Computed values

formula  space group  case  method  remark  vertical optical emission energy, defect to valence band, charge -2 before capture [eV]  vertical excitation energy from the VBM to the defect level, initial charge state -1 [eV]
monoclinic HfO2  P21/c  interstitial H next to interstitial H, net spin 1 μB at charge -1 and 0 μB at charge -2, in a metastable form at charge -1  DD-r²SCAN  one charge is never the lowest (negative U); it has rearranged away from the named sites; the pair isn't bound at some charges; the host also self-traps holes; such values missed their lab check  1.61  5.39